CaF2 (Pnma) was studied in HSE06@PBE, where its calculated energy band gap equals 9.61 eV. When CaF2 (fluorite, Fm-3m) is measured, the band gap is 12.0 eV.
CrReO4 (#215) was studied in r2SCAN+rVV10 (remark: doubtful: it includes the strain energy of another functional's geometry), where its E_form equals -1.55 eV per atom.
Within PBEsol, substitutional gallium on the platinum site in FePtNi (#156) (11.1% Ga-doped) is found to have a lattice constant a of 2.631 Å, a unit cell dimension c of 6.260 Å, an average bond length at the dopant site (12 nearest neighbors) of 2.633 Å and a change in average atomic volume of -0.620 %.
Sr2AuC(001) surface (#63) (thickness t = 7.5 Å) was studied in PBE, where its density of states within about 0.2 eV of the Fermi energy equals 1.328 states/eV per atom.
Within PBE, the (110) surface of ZrGeTe4 (Cmc21) (11.5 Å film) is found to have a surface energy γ of 0.51 J m⁻².
Within PBE, ordered PdGe0.5Si0.5 (#26) (remark: doubtful: it includes the strain energy of another functional's geometry) is found to have an E_form of -0.42 eV per atom.
A neutral gallium vacancy (site 2 of 2) in InGa2Al3N6 (#8) (36-site supercell) was studied in PW91, where its total spin magnetic moment of the cell equals 3 Bohr magnetons and its largest on-site spin moment equals 0.219 Bohr magnetons.
monoclinic InGaO3(100) surface (#12) (thickness t = 19.1 Å) was studied in PBEsol, where its surface energy γ equals 0.51 J m⁻².
zinc tin trioxide (ZnSnO3) (#72) was studied in rigid-ion Morse (force field) (remark: doubtful: it relaxed to a cell whose proportions differ from the given one's by over 8%), where its mean atomic volume equals 18.1 A^3/atom.
Substitutional indium on the germanium site in Cd3GeS4 (#160) (1 of 4 replaced) was studied in rSCAN (remark: doubtful: it includes the strain energy of another functional's geometry), where its ΔE_sub equals -0.72 eV.
A two-dimensional (2D) nanosheet of ZrSnS2Se2 (#6) (1-layer slab) was studied in r2SCAN+rVV10 (remark: doubtful: it includes the strain energy of another functional's geometry), where its E_form equals -0.98 eV per atom.
Within PBE, a two-dimensional (2D) nanosheet of MoSSe (#164) (1-layer slab) (remark: doubtful) is found to have a valence band maximum below the vacuum level of 6.04 eV.